First-principles data

monoclinic cesium praseodymium tungsten oxide CsPrW$_2$O$_8$ (#15); r2SCAN; effective hole mass along a direction tilted 17° from the c axis: 1.8 m0; effective mass of holes at 17° to the bc-plane normal: 5.6 m0; hole effective mass along the b axis: 10 m0